r²SCAN run on HfCu2P2 (P-3m1), (10-12) surface, ending in P over Cu finished: mean in-plane tensile surface stress = -0.3 N/m
r²SCAN run on SmAg2Si2 (I4/mmm), (112) surface, ending in Si over SmAg2 finished: mean in-plane tensile surface stress = 1.2 N/m
r²SCAN run on V6SiSb (Pm-3, no. 200), (111)-oriented surface, terminated by a half layer of Si over 3 V finished: mean in-plane tensile surface stress = 0.5 N/m
r²SCAN run on ScZr5N6 (C2/m, no. 12), (131)-oriented surface, terminated by ScZr5N6 over ScZr5N6 finished: mean in-plane tensile surface stress = 3.7 N/m
r²SCAN run on Ca3Zn8 (Immm, no. 71), (010)-oriented surface, terminated by Ca3Zn8 over Ca3Zn8 finished: mean in-plane tensile surface stress = 0.2 N/m
r²SCAN run on SrInSn (P63/mmc, no. 194), (10-14)-oriented surface, terminated by In over Sn, Sn, In and 4 Sr finished: mean in-plane tensile surface stress = 0.9 N/m
r²SCAN run on EuCuP (P63/mmc, no. 194), (0001)-oriented surface, terminated by a half layer of Eu over CuP finished: mean in-plane tensile surface stress = 0.1 N/m
r²SCAN+rVV10 run on K2NdP2S7 (P21/c, no. 14), (001)-oriented surface, terminated by KS over P (remark: 4f levels left out) finished: mean in-plane tensile surface stress = 0.5 N/m
r²SCAN run on LaCu2Si2 (I4/mmm, no. 139), (101)-oriented surface, terminated by a half layer of La over Cu finished: mean in-plane tensile surface stress = 1.4 N/m
r²SCAN run on Ti8C5 (R-3m, no. 166), (10-11)-oriented surface, terminated by a half layer of C over 4 Ti finished: mean in-plane tensile surface stress = 0.4 N/m
r²SCAN run on La2ZnO4 (C2/m, no. 12), (001)-oriented surface, terminated by O over La finished: mean in-plane tensile surface stress = 0.4 N/m
r²SCAN run on ZnGa2O4 (Imma), (011) surface, ending in half a plane of Zn2Ga over O finished: mean in-plane tensile surface stress = -6.7 N/m
r²SCAN+rVV10 run on Tl3BiCl6 (P42/m), (101) surface, ending in half a plane of Tl over Cl and Tl finished: mean in-plane tensile surface stress = 0.1 N/m
r²SCAN+rVV10 run on ordered Ba0.5Sr0.5AgP (P-3m1, no. 164), (10-12)-oriented surface, terminated by P over Ag finished: mean in-plane tensile surface stress = 0.2 N/m
r²SCAN run on Bi2W2O9 (Pbcn, no. 60), (010)-oriented surface, terminated by 2 O over 4 O finished: mean in-plane tensile surface stress = 0.4 N/m
r²SCAN run on V8Mn (I4/mmm, no. 139), (310)-oriented surface, terminated by a half layer of V2Mn over 3 V finished: mean in-plane tensile surface stress = 0.7 N/m